At the RPBE//rev-vdW-DF2 level, the reaction Ni(Cp)* → Ni* + (Cp)* on Ni-terminated δ-Ni2Si(100) (axes b < a < c) (remark: the saddle has no imaginary mode on a rigid slab) shows an E_a from the adsorbed reactant of 0.54 eV.

At the LAK ΔSCF on r2SCAN geometries level, an O atom (neighbours Ga at 1.81 Å (which has 4 O), Zn at 1.92 Å (4 O), In at 2.23 Å (5 O); 3.45 Å from the defect) at an O vacancy (charge 0; the missing O was bonded to 2 In and 2 Zn; nearest metals In at 1.7 Å, In at 2.2 Å, Zn at 2.2 Å, Zn at 2.6 Å and In at 3.4 Å) in In-Ga-Zn oxide (amorphous, 4:2:3 metal atomic ratio) (remark: not checked against measurements; a learned potential made the glass) shows an O 1s core-level binding energy shift relative to the O average in the defect-free film of -0.27 eV.

According to PBEsol on r2SCAN geometries, an added Tl atom in a-SiN:H (H content 20 at.%) (charge +3, Fermi level at mid-gap, mean over cells' lowest sites) (remark: not checked against measurements; the glass is a bond-switching model; the guest binds to a flaw of the glass in some cells) has a solution energy relative to bulk Tl of 4.07 eV and a dissolution energy with respect to a free Tl atom of 1.68 eV.

According to r2SCAN+rVV10 with HSE06 band edges, Alᵢ in 2H-WSe₂ (No. 194) (in the growth that favours it most, with chemical potentials relative to the elements of -1.1 eV for Al) (remark: a lower state may be missing; not checked against measurements) has an E_f(q = +2, E_F = E_VBM) of 2.36 eV, an E_f(q = +1, E_F = E_VBM) of 2.73 eV and a defect formation energy at mid-gap of 3.48 eV.

According to scalar-relativistic MP2, a free pair of neutral iron and arsenic atoms (lowest electronic state found, head-on collision, by centre-of-mass energy) (remark: not checked against measurements) has a minimum approach distance at an energy of 1 eV of 1.809 Å, a minimum approach distance at an energy of 3 eV of 1.671 Å, a minimum approach distance at an energy of 10 eV of 1.478 Å, a minimum approach distance at an energy of 30 eV of 1.248 Å, a minimum approach distance at an energy of 300 eV of 0.782 Å and a minimum approach distance at an energy of 1000 eV of 0.550 Å.

According to HSE06 band edges on the r2SCAN+rVV10 line-up, a shorted capacitor of wurtzite ZnO (0001) between Ir(111) electrodes (8 cation planes thick, fcc Ir strained to fit the film, abrupt single-domain model) (remark: this method missed its lab check; carriers spilled into the film in r2SCAN+rVV10, so barriers and fields reflect a pinned band edge, not the interface) has an electron barrier height for polarization directed away from the interface of -0.02 eV, an electron barrier height for polarization directed toward the interface of 0.91 eV, an E_F − E_V at the interface that the polarisation points away from of 2.57 eV and a hole SBH at the interface on the head side of the polarization vector of 1.63 eV.

According to ωB97X-D3(BJ), the gas-phase reaction Al(CH3)3 + cyclo[OSiH2OSiH2OSiH2] → Al(OSiH2OSiH2OSiH2CH3)(CH3)2 (second reactant: a molecular model of a siloxane ring of three Si; surface modeled: silica) (remark: the new group bends back onto the metal, which a surface may not allow) has a ΔS_r(T = 298 K, P = 1 bar) of -167.3 J/(mol K) and a reaction zero-point energy change ΔE_ZPE of 8.9 kJ/mol.

According to ωB97M-V without VV10//ωB97X-D3(BJ), gaseous Bi(OMe) (name: methoxobismuth) has an electric dipole moment of 1.73 D.

At the r²SCAN level, Zn_{Al} in RuAl (No. 221) (rich limits set by the pure elements or spontaneous vacancies, ignoring other compounds) (remark: not checked against measurements) shows a solution energy of Zn under Ru-rich conditions, relative to bulk Zn of 0.32 eV and a solution energy of Zn under Al-rich conditions, relative to bulk Zn of 1.74 eV.

At the HSE06 level, Ag migration by the interstitial mechanism in monoclinic HfO2 (P21/c) (path: the lowest for long-range travel, charge +1) (remark: a rival form or path lies close; not checked against measurements) shows a ΔP_min, lowest principal value of the transition-state elastic dipole tensor less the orientational average of the ground-state one (P > 0 for expansion) of 1.4 eV, an intermediate principal value of the saddle-point elastic dipole tensor relative to the orientation-averaged ground state (positive = expansive) of 10.7 eV and a max. principal value of the migration dipole tensor, transition state minus orientational average of the ground state (> 0 for expansion) of 16.7 eV.

At the ωB97M-V/SMD//B3LYP-D4 with no outer waters level, [Hg(C₃H₄N₂)(OH)(H₂O)]+ in water (T-shaped, singlet, ligand bound by 1 ring N, protonated at ring N; ligand, in any protonation state: pyrazole) shows an IAO net charge q(Hg) of 1.35 e, an intrinsic atomic orbital charge on the pyrazole ligand of 0.27 e, an intrinsic atomic orbital (IAO) charge of the hydroxo ligand of -0.64 e, a q_IAO(H2O ligand) of 0.02 e and a max q_IAO(H) of 0.422 e.

At the B3LYP-D4/C-PCM with no outer waters level, [Cu(C₇H₅O₂)(H₂O)₅]+ in water (octahedral, doublet, ligand bound by 1 carboxyl O; ligand, in any protonation state: benzoate) shows a bond length r(O-H) at the H bearing the most positive charge of 0.972 Å, a zero-point energy correction of 594.3 kJ/mol and a number of atoms coordinated to Cu of 6.

At the HSE06-D3(BJ)//r2SCAN+rVV10 level, the reaction O-H* + MoO2Cl2 → O-MoO2Cl* + HCl at a full inhibitor layer of trimethoxy(propyl)silane (bound by Si(nPr)(OMe)3 + H* → SiC5H13O2* + CH4O; 1.6 per nm²) on amorphous Ta₂O₅ with 4.7 OH/nm² (1.27 nm² cell) (remark: not checked against measurements; one patch of a glass that a learned potential made; the slab has a lower form) shows an E_TS relative to the separated reactants of -0.41 eV, an energy barrier with respect to the adsorbed state of 0.67 eV, a shift of the transition-state energy by the inhibitor, inhibited less uninhibited surface, each at its best site of 0.96 eV, a reaction energy to the adsorbed products, relative to the separated reactants of -0.86 eV and a ΔE_r for non-interacting reactants going to non-interacting products of -0.41 eV.

At the B2GP-PLYP-D3(BJ)//ωB97X-D3(BJ) level, the dissociation of gaseous W(PH₃) into W and PH₃ (remark: not checked against measurements; includes a large, rough spin-orbit shift; a ground state's spin is unsure; the neutral has a lower form) shows a BDE(0 K) of 1.06 eV.

According to r2SCAN-D4//PBE0-D3(BJ), the gas-phase reaction [AlEtCl2]2 → 2 AlEtCl2 has a ΔH_diss at 298 K of 133.3 kJ/mol.

At the LAK on r2SCAN geometries level, B-doped Si (Fd-3m, 7.7×10²⁰ cm⁻³, 1.56 at.% substitutional B) (periodic array of neutral dopants, at the undoped r2SCAN lattice, no spin-orbit coupling) (remark: not checked against measurements) shows a change in VBM energy due to doping, with the host atom cores as reference of 0.086 eV, a Bloch spectral weight of the VB edge of 99 %, a B character of the VBM of 2.3 %, an E_C(doped) − E_C(undoped) with the host cores aligned of 0.073 eV, an unfolded spectral weight of the conduction band minimum of 100 % and a projection of the CBM state onto B of 0.6 %.

According to HSE06, Pd atom adsorbed on the surface of a freestanding 1T-SnS₂ monolayer (remark: not checked against measurements) has a binding energy of the free neutral atom to the sheet (positive if bound) of 2.64 eV.

According to r2SCAN+rVV10, the reaction B-O + NH3 → B-NH2 + H-O of one molecule with one B-O bond in BPSG with an atomic ratio B:P:Si = 3:2:14 (modeled as Si₂₈B₆P₄O₇₅) (at one 1.36 Å bond picked for a low product, with the attacked B bonded to 3 O, and the leaving O to 1 B and 1 Si at an angle of 149° to the bond) (remark: the glass is a bond-switching model) has a zero-point energy correction to the pre-reaction complex energy (relative to the free gas and the empty glass) of 0.16 eV and a transition-state ΔZPE with respect to the free molecule and the bare glass of 0.03 eV.

At the HSE06 level, H_i defect in amorphous Ga-Zn oxide, cation ratio Ga:Zn = 5:1 (mean over 6 sites with 1 Ga around the site) (remark: a learned potential made the glass; probably too shallow; leaves out levels buried in the valence band) shows a filled Kohn-Sham level of H relative to the conduction band minimum, charge -1 of -2.75 eV.

At the DD-PBE0 on HSE06 geometries level, the V_{Si}-Cl_{C} complex in 4H-SiC (4H polytype, charge 0, spin 1/2, on the hexagonal site of C and the quasi-cubic site of Si, about C1 symmetry, nucleus: Cl with 3 Si at 2.26 to 2.28 Å, part of the defect, 3.02 Å from the atom with the most spin) shows a ³⁵Cl quadrupole coupling constant of 16.5 MHz and a spin density integrated over the atom's Voronoi cell of 0.012 electrons.

According to HSE06-D3//r2SCAN+rVV10, clean anatase TiO₂(101) with adsorbed MoCl₅ (coverage 0.86 per nm², intact) (remark: not checked against measurements) has an energy of adsorption, negative when adsorption is favorable of -2.40 eV.

According to r2SCAN+rVV10, one HCl molecule in amorphous SiOC (9 at.% C, no H, modeled as Si₄₂C₁₀O₆₄) (at one cell's bottleneck, in a ring of 12 Si, 1 C and 11 O atoms, centred 2.72 Å from the nearest atom of the undisturbed glass, closest contact H to O 1.94 Å) (remark: not checked against measurements; the glass is a bond-switching model; for the intact gas, which may also react with the glass; the top is approximate, as no saddle converged) has an E_TS − E_gas for permeation (TS: highest point of the easiest path through the glass, gas: free-gas reference state) of -0.17 eV, an E_a for diffusion (highest transition state on the easiest route through the glass vs. the most stable site) of 0.27 eV and a ZPVE contribution to the permeation energy barrier of 0.06 eV.

According to r2SCAN+rVV10//rev-vdW-DF2, the reaction Al(N(CH3)2)2* → Al(N(CH3)2)* + N(CH3)2* on Al/Ni-terminated NiAl(110) (remark: this method puts whole depositions too far uphill) has a ΔE of reaction with adsorbates at infinite separation of 0.84 eV.

According to optB88-vdW//r2SCAN+rVV10, an inhibitor layer of isopropanol (bound by iPrOH → C3H7O* + ½ H2) on pristine TiN(100) (1.78 nm² cell) (remark: r2SCAN+rVV10 missed its lab check on layers' densities and losses; its electronic state is in doubt) has a reaction energy per added molecule from 0 to 0.6 per nm² of -1.45 eV, a reaction energy per added molecule from 0.6 to 1.1 per nm² of -1.57 eV, a reaction energy per added molecule from 1.1 to 1.7 per nm² of -1.63 eV, a reaction energy per added molecule from 1.7 to 2.2 per nm² of -1.67 eV, a reaction energy per added molecule from 2.2 to 2.8 per nm² of -1.66 eV and a reaction energy per added molecule from 2.8 to 3.4 per nm² of -1.66 eV.